Calculations on perovskite barium tin oxide (under biaxial strain of -1.2% in the (110) plane) with PET-OMAD-S (machine-learned potential) yield an E_strain of 3.983 meV per atom and a direction-averaged in-plane stress σip (positive for tension) of -3.868 GPa.

With r2SCAN, we obtain for PbSrTiZrO6 in F-43m (on the lattice of BaSrTiZrO6) a calculated Eg (direct) of 2.909 eV.

With PBEsol, we obtain for CdHgZn2S4 in Cm (-2% biaxial strain in the (100) plane) a direction-averaged hole mass mh (harmonic mean) of 0.276 mₑ, an E_strain of 6.600 meV per atom and a direction-averaged in-plane stress σip (positive for tension) of -2.293 GPa.

Calculations on KLiNb2O6 in R3 with MACE-MPA-0+D3(BJ) (machine-learned potential) (remark: without LO-TO splitting) yield a highest-frequency Γ mode without LO–TO splitting of 880 cm⁻¹.

Calculations on NaLaZr2O6 in Imm2 (+2% uniaxial strain along [010]) with PET-MAD-S 1.6 (machine-learned potential) yield a cell volume per atom of 14 Å³ per atom.

Calculations on GeN2OSi in P2_1 (under biaxial strain of +1.5% in the (010) plane) with MACE-MPA-0 (machine-learned potential) yield an E_strain of 4.229 meV per atom and a direction-averaged in-plane stress σip (positive for tension) of 3.450 GPa.

Calculations on CuF4Zn in Cmmm with PBE yield a magnetic moment per atom of 0.2 Bohr magnetons per atom.

Calculations on ordered Ba0.5Sr0.5ZrO3 in Fm-3m with PBE (remark: doubtful) yield a direction-averaged hole mass mh (harmonic mean) of 1.218 mₑ.

Calculations on Hg2SSe in Pmn21 with PBEsol yield an E − E(Pmc21 ordering) of 1.340 meV per atom.

With SevenNet-0 (machine-learned potential), we obtain for ordered Sc0.5Al0.5N in P3m1 (under an applied pressure of 8 GPa) a cell volume per atom of 12 Å³ per atom.

Calculations on ordered BaHfSe1.5Te1.5 in P-6m2 with r2SCAN yield a density of states N(E) averaged over approximately EF ± 0.2 eV of 0.177 states/eV per atom.

Calculations on AsITa in R3m (under an applied pressure of 1 GPa) with optB88-vdW yield a cell volume per atom of 25 Å³ per atom.

Calculations on BaAl2ZrO6 in R32 with HSE06@PBE yield a calculated electronic band gap of 5.0 eV.

With PBEsol, we obtain for Pt3Si4Zr in Pm (+3% equibiaxial strain in (001), other strain components zero) a calculated electronic band gap of 0.0 eV.

Calculations on ordered In0.25Al0.75N in P3m1 with PET-MAD-S 1.6 (machine-learned potential) yield a lowest optical phonon frequency at Γ (imaginary shown as negative) of 99.23 cm⁻¹.

Calculations on niobium metal with LDA yield a compression modulus of 189 GPa. Experiment gives it a bulk modulus of 170 GPa (polycrystal, 293 K).

With PBEsol, we obtain for InGa3Al2N6 in Cm a cell volume per atom of 12 Å³ per atom.

Calculations on diphosphorus trioxide in Fd-3m with r2SCAN+D3(BJ) yield a theoretical density of 2.219 g/cc, an average nearest-neighbor distance ⟨dNN⟩ of 1.651 Å, an a-axis lattice constant of 10.96 Å and a P-site bond length averaged over the 3 nearest neighbours of 1.651 Å. As measured, P2O3 (P21/m) has a density of 2.135 g/cm³ (294 K, dilatometry).

Calculations on B2GaN2P in P3m1 with r2SCAN yield a calculated Eg (direct) of 1.463 eV.

Calculations on ordered AlAs0.5P0.5 in P3m1 (under biaxial strain of +1.5% in the (10-10) plane) with SevenNet-0 (machine-learned potential) yield an E_strain of 4.264 meV per atom and a direction-averaged in-plane stress σip (positive for tension) of 2.049 GPa.

Calculations on Al2GaN6Sc3 in Pmm2 with vdW-DF2 yield a calculated Eg (direct) of 1.003 eV.

With PBE, we obtain for ordered NaAgSe0.5Te0.5 in P4mm (remark: doubtful: it includes the strain energy of another functional's geometry) a ΔHf of -0.6 eV/atom.

Calculations on monoclinic WO3 in P21/c (-0.8% uniaxial strain along [100]) with PBE (remark: doubtful) yield a CBM effective mass of 0.34 mₑ. In experiments on unstrained WO3 (P21/c), the electron mass is 0.9 m_e (298 K, approximate value).

With SevenNet-l3i5 (machine-learned potential), we obtain for ordered In0.5GaAl0.5O3 in Cm a compression modulus of 145 GPa.